## a vacancy of W beside a vacancy of Se in free-standing monolayer 2H-WSe2
rev-vdW-DF2 results
remark: not checked against measurements
formation energy when neutral (from bcc W and solid Se): 6.01 eV
E_f (q = 0, W-rich): 5.27 eV
E_f (q = 0, Se-rich): 4.53 eV

## F-for-S substitution in a freestanding 2H-phase MoS₂ monolayer
HSE06 results
remark: a lower bound, as the guest's own compounds aren't counted; not checked against measurements
defect formation energy in the neutral charge state, Mo-rich limit, F₂ gas as the F reservoir: -1.80 eV
defect formation energy in the neutral charge state, S-rich limit, F₂ gas as the F reservoir: -0.34 eV

## H-adatom-decorated Nb_W in isolated 1L 2H-WS₂
HSE06 results
remark: the same atoms are lower as another defect; not checked against measurements
formation energy when neutral (from bcc Nb, H2 gas and bcc W): -0.42 eV

## Sn-for-Te substitution in a freestanding 2H-phase MoTe₂ monolayer
r2SCAN+rVV10 results
remark: not checked against measurements
formation energy when neutral (from α-Sn and solid Te): 2.16 eV

## I-for-Se substitution in a freestanding 2H-phase MoSe₂ monolayer
r2SCAN+rVV10 results
remark: a lower bound, as the guest's own compounds aren't counted; not checked against measurements
E_f(q = 0), Mo-rich, μ_I = μ(solid I): 0.99 eV
E_f(q = 0), Se-rich, μ_I = μ(solid I): 2.01 eV

## substrate-free 1L h-BN with one adsorbed Co atom
HSE06 results
remark: a hybrid suits the metal reservoir poorly; not checked against measurements
formation enthalpy of the neutral defect relative to hcp Co: 3.27 eV